Simulation summary

α-cristobalite SiO2(101) with 4.9 single silanols per nm², band of the symmetric C-H stretch of CH3 bonded to N (2 modes per cell) at the reacting site after the step O-HfCl3* + Me2NNH2 → O-HfCl2(NHNMe2)* + HCl (earlier: HfCl4 binds at O-H and loses Cl as HCl), 1.6 nm² cell
functional: GGA-PBEsol
remark: not checked against measurements; the product may have lower forms
infrared intensity (per cell, field normal to the surface): 30 km/mol

amorphous InZnO_x (In/Zn = 2/1), O atom (of a hydroxyl; neighbours In at 2.20 Å (which has 5 O), In at 2.32 Å (6 O), In at 2.41 Å (6 O); H at 1.027 Å; 1.03 Å from the defect) at an O vacancy holding two H (charge +2; as one H on metal and a hydroxyl; the missing O was bonded to 2 In and 2 Zn; nearest metals Zn at 2.2 Å, In at 2.2 Å, Zn at 2.3 Å, In at 2.6 Å and In at 2.9 Å)
functional: r2SCAN ΔSCF
remark: a learned potential made the glass; includes a lasting rearrangement of the glass; without the cell's charged background, about 0.2 eV higher per unit of positive charge
core-level O 1s binding-energy shift (relative to its element's mean in the defect-free film): 1.15 eV

Nb4N3 (I4/mmm), V_Nb–B complex, the lowest of the inequivalent Nb sites
functional: PBEsol on rescaled r2SCAN geometries
remark: not checked against measurements; a site further from the vacancy may bind it more
log10 of the vacancies per host atom needed to trap half of the B (100 °C): 0.4
log10 of the vacancies per host atom needed to trap half of the B (400 °C): -0.2
log10 of the vacancies per host atom needed to trap half of the B (800 °C): -0.5

alpha-Al2O3, defect pair of aluminum-site magnesium and oxygen-site nitrogen (Mg_Al–N_O), charge +3, spin 1/2, about C1 symmetry, nucleus: Al with 6 O at 1.79 to 2.15 Å, 2.56 Å from the atom with the most spin
functional: DD-PBE0 on HSE06 geometries
remark: the isotropic part lacks core polarization
isotropic ²⁷Al hyperfine coupling a: 3.31 MHz
axial ²⁷Al hyperfine coupling b (A∥ = a + 2b): 1.40 MHz

Zn4SeS3 (P-43m), zinc-site strontium (Sr_Zn), an ordered alloy
functional: DD-RSH-CAM
distance from the Sr atom to its nearest neighbour, S (charge +2): 2.74 Å
displacement of the Sr atom from the lattice site (charge +2): 1.52 Å
distance from the Sr atom to its nearest neighbour, S (charge 0): 2.71 Å
displacement of the Sr atom from the lattice site (charge 0): 0.18 Å

amorphous In-Ga oxide (In:Ga = 1:2), Ga atom (bonded to 6 O; 3.65 Å from the defect) at interstitial H (charge -1; as a hydroxyl; nearest metals Ga at 2.4 Å, Ga at 2.6 Å, In at 2.6 Å, Ga at 2.7 Å and In at 3.0 Å)
functional: HSE06 on r2SCAN geometries
remark: such values missed their lab check; a learned potential made the glass; metals trap two of the electrons, and in HSE06 such forms are almost never as stable as charge +1; the sign means little, as η is near 1
quadrupole coupling C_Q of ⁷¹Ga: 8.4 MHz

Zn substituting for Al near the a-Al2O3/a-InGa3Zn2O8 interface, 2.0 Å into the amorphous Al2O3 from interface 2, at a site bonded to 4 O
functional: HISS
remark: one site in one model; involves a charge at which the stack's own anions bond to each other; not converged with the cell's size; the same calculation in HSE06 missed its lab check
effective correlation energy U (charge 0): -0.15 eV

rhombohedral Bi2Te3 (R-3m), P on Te's site, on the 6c site with 3 Bi + 2 Te neighbours at a mean 3.36 Å
functional: r2SCAN+rVV10 with HSE06 band edges
remark: this method missed its lab check
highest stable charge: 0.00 e
lowest stable charge: -1 e

1L CuGaP2Se6 (CuInP2S6 prototype), relaxed from a polar start, dipole pointing up
functional: r²SCAN
remark: not checked against measurements; another form is lower than the polar one
lattice constant: 6.348 Å
thickness between its outer atomic planes: 3.42 Å
out-of-plane 2D polarization (positive upward): 3.23 pC/m
electrostatic potential step (vacuum above minus below): 0.365 V

cubic Y2O3, defect pair of yttrium-site calcium and yttrium-site zirconium (Ca_Y–Zr_Y), charge 0, on the Y site with 6 O at 2.28 Å and the Y site with 6 O at 2.25 to 2.33 Å, atom: O with 1 Zr at 2.06 Å, 2 Y at 2.28 to 2.37 Å and 1 Ca at 2.46 Å, 2.1 Å from the defect
functional: r2SCAN ΔSCF
remark: such values missed their lab check
core-level O 1s binding-energy shift (relative to the perfect crystal): 0.16 eV
initial-state part of the O 1s shift (relative to the perfect crystal): 0.23 eV
final-state (screening) part of the O 1s shift (relative to the perfect crystal): -0.07 eV

AlSb (F-43m), recoiling Sb atom, bonded to 4 Al, 144-atom cell at 0 K, kicked along [-0.08 -1 -0.75], 33° from pointing at a bonded neighbour, on a line that passes 0.7 Å from the Sb atom 4.3 Å ahead
functional: r2SCAN molecular dynamics
remark: not checked against measurements
threshold displacement energy (for any lasting damage): 23.7 eV
threshold displacement energy (for a Frenkel pair, not necessarily of the struck atom): 23.7 eV

the reactant complex of the gas-phase ligand exchange Cu(iPr-amd) + TiCl4 → CuCl + Ti(iPr-amd)Cl3, singlet; iPr-amd: N,N'-diisopropylacetamidinate
functional: ωB97X-D3(BJ)
entropy at 298 K and 1 bar relative to the separated reactants: -174.5 J/(mol K)
Cu-Ti distance (additional bond between the two reactants): 2.62 Å
Cu-Ti Mayer bond order (additional bond between the two reactants): 0.38
total Hirshfeld charge on the first reactant's atoms: 0.08 e

CHCCHCHCCH adsorbed on Rh(100)
functional: detailed balance with unit sticking on RPBE//rev-vdW-DF2
remark: the same calculation in rev-vdW-DF2 missed its lab check on binding energies
log10 of the desorption rate constant in s⁻¹ (200 °C): -29.5
log10 of the desorption rate constant in s⁻¹ (300 °C): -20.7
log10 of the desorption rate constant in s⁻¹ (400 °C): -14.5

La,Gd-codoped polar orthorhombic (Pca2_1) Hf0.5Zr0.5O2 with La on 3.12% and Gd on 3.12% of the cation sites and compensating vacancies on 1.56% of the O sites, stress-free, one quasi-random Hf15Zr15LaGdO63 cell, uniform polarization reversal with the polar and spacer layers swapping roles
functional: r2SCAN+rVV10
remark: 4f levels left out
volume per cation site (at the transition state): 34.07 Å³
computed band gap (at the transition state): 4.14 eV

Ta(CH3OH)(CH3O)4(NH2) adsorbed on N-terminated ε-TaN(10-11)
functional: RPBE//rev-vdW-DF2
remark: the same calculation in rev-vdW-DF2 missed its lab check; some starts fell apart, so it may be short-lived
formation energy (against Ta(s), CH4(g), H2O(g), NH3(g) and H2(g)): 1.80 eV

H loss from adsorbed CH3CH2OH to give CH2CH2OH* and H* on Ir(111) after preadsorption of 1.9 C5H5 per nm², 1.61 nm² cell
functional: RPBE//rev-vdW-DF2
remark: the layer has a lower arrangement that the search missed
reverse activation barrier from the separately adsorbed products: 0.88 eV

non-crystalline InGaZnO4 bearing 6.9 surface OH groups per nm², reaction O-H* + SiH2Cl2 → O-SiH2Cl* + HCl (first ligand exchange), 1.16 nm² cell
functional: r2SCAN+rVV10
remark: one patch of a glass that a learned potential made
highest occupied level of the slab (before the step, relative to vacuum): -5.86 eV
lowest unoccupied level of the slab (before the step, relative to vacuum): -3.99 eV
highest occupied level of the slab (after the step, with any gaseous product gone, relative to vacuum): -5.94 eV
lowest unoccupied level of the slab (after the step, with any gaseous product gone, relative to vacuum): -4.12 eV

the gas-phase protolysis GaF2I + HI → GaFI2 + HF
functional: r2SCAN-D4//ωB97X-D3(BJ)
remark: the same calculation in ωB97M-V missed its lab check on activation energies
activation enthalpy at 298 K (from separated reactants, singlet path): -32.2 kJ/mol

rock-salt Al0.67Sc0.33N co-doped with 4.17 at.% Mg and 4.17 at.% Hf (cation basis), stress-free, one quasi-random Al28Sc16Hf2Mg2N48 cell
functional: r2SCAN+rVV10
remark: the same calculation in HSE06 missed its lab check
computed band gap (counting any defect levels): 1.59 eV

rutile (TiO2), titanium-site manganese (Mn_Ti), charge +1, spin 2, about C1 symmetry, nucleus: Mn with 6 O at 1.86 to 1.96 Å, part of the defect and with the most spin
functional: PBEsol on HSE06 geometries
remark: transition-metal guests' couplings missed their lab check; a lower, rearranged state exists; the orbital term is left out, and may be large
isotropic ⁵⁵Mn hyperfine coupling a: -91.5 MHz
axial ⁵⁵Mn hyperfine coupling b (A∥ = a + 2b): 1.62 MHz

polar orthorhombic (Pca21) HfO2 with Sc on 3.12% of the cation sites and H on 1.56% of the anion sites, stress-free, one quasi-random Hf31ScO63H cell, lowest unconstrained path found for polarization reversal in 32 formula units
functional: HSE06 on r2SCAN+rVV10 geometries
remark: not checked against measurements
switching barrier: 69.3 meV per formula unit

otherwise H-terminated Ge(110), reaction I* + H* → HI(g) (recombinative desorption) at two bonded surface atoms (Ge-I and Ge-H), 1.36 nm² cell
functional: rev-vdW-DF2//r2SCAN+rVV10
remark: r2SCAN+rVV10 missed its lab check on barriers
activation barrier: 1.67 eV
reverse barrier (from the adsorbed products): 0.04 eV
overall barrier (largest rise from any state to a later one, desorption included): 1.96 eV

Ni2Al3 (P-3m1), V_Ni–I complex, I next to 4 Ni and 5 Al, one Al atom moved from its own site to a site of Ni, including the vacancy's formation, I taken from HI with release of H2, removed Ni referred to the pure element
functional: PBEsol on rescaled r2SCAN geometries
remark: not checked against measurements
solution energy (without zero-point energy): 4.67 eV
solution energy (with zero-point energy from r2SCAN): 4.69 eV

gas-phase ligand exchange Rh(hfac)(CO)2 + Zn(C2H5)2 → Rh(C2H5)(CO)2 + Zn(C2H5)(hfac), hfac: hexafluoroacetylacetonate
functional: r2SCAN-D4//ωB97X-D3(BJ)
remark: not checked against measurements
reaction enthalpy at 298 K: -6.4 kJ/mol

diamond cubic Si, defect pair of substitutional sulfur and substitutional antimony (S_Si–Sb_Si), charge 0, spin 1/2, about C3v symmetry, nucleus: Si with 1 S at 2.31 Å and 3 Si at 2.33 to 2.35 Å, with the most spin, mean of 3 alike
functional: r2SCAN on HSE06 geometries
remark: the cell is far too small for this state
net spin on the atom (in its Voronoi cell): 0.091 electrons

Al2O3 on In0.5Ga0.5As(110), Al atom (bonded to 1 F at 1.79 Å, 3 O at 1.83 to 1.90 Å and 1 As at 2.51 Å; bonded to the added F; 1.6 Å into the amorphous Al2O3 from the interface) at an As dangling bond (backed by two Ga and one In) with added F (charge -2; 0.7 Å into the amorphous Al2O3 from the interface) in a stack
functional: HSE
remark: one small model of the interface; the alloy is an ordered stand-in; the passivant doesn't stay bonded at the defect; the defect has rebonded away from its first site
intrinsic-atomic-orbital (IAO) charge of Al (ground state): 1.20 e

gaseous SbCl3(py), name: trichloro(pyridine)antimony
functional: binary-encounter-Bethe (BEB) theory on Hartree-Fock orbitals with an ωB97M-V threshold
remark: not checked against measurements
total electron-impact ionization cross section at 70 eV: 24.9 Å²
total electron-impact ionization cross section at 100 eV: 24.1 Å²
total electron-impact ionization cross section at 200 eV: 18.8 Å²
total electron-impact ionization cross section at 500 eV: 10.9 Å²
total electron-impact ionization cross section at 1000 eV: 6.54 Å²

wurtzite AlN (P6_3mc), nitrogen-site antimony (Sb_N), charge +3, spin 3/2, about C3v symmetry, nucleus: Sb with 4 Al at 2.54 to 2.55 Å, part of the defect and with the most spin
functional: r2SCAN on HSE06 geometries
remark: the ground state is unsure
quadrupole coupling eQVzz/h of ¹²¹Sb: 75.7 MHz
net spin on the atom (in its Voronoi cell): 1.279 electrons

IrO2 (P4_2/mnm), iridium-site tin (Sn_Ir), rich limits set by the pure elements or spontaneous vacancies, ignoring other compounds
functional: optB86b-vdW on r2SCAN geometries
remark: not checked against measurements
solution energy (Ir-rich, Sn from bulk Sn): -1.92 eV
solution energy (O-rich, Sn from bulk Sn): -4.76 eV

hydroxylated bixbyite In2O3(111) surface with 3.4 bridging OH groups per nm², C atom (in C4H13N2Si; bonded to 3 H and N; one of 4 alike) of the adsorbed product of the step O-H* + SiH(NMe2)3 → O-SiH(NMe2)2* + HNMe2, coverage 0.56 per nm²
functional: HSE06 ΔSCF on r2SCAN+rVV10 geometries
remark: its lab check passed, but had no case like this; the product may have lower forms
core-level C 1s binding energy (from the vacuum level of the adsorbate-free surface, calibrated to one measured line): 290.17 eV

β-Si3N4(0001) (6.0 OH nm⁻², 6.0 NH nm⁻²) covered with 0.7 nm⁻² of adsorbed HCl, 1.50 nm² cell
functional: rev-vdW-DF2//r2SCAN+rVV10
remark: the starting surface has a lower form
shift of the vacuum level from the unmodified surface (against the potential deep in the slab): 0.40 eV

wurtzite GaN, defect pair of gallium-site boron and gallium-site manganese (B_Ga–Mn_Ga), charge 0, C1 symmetry, local vibrational mode: the 8th highest of 9, in a phonon gap
functional: r²SCAN
share of the mode's kinetic energy (on an N 1.67 Å from the defect's B): 0.05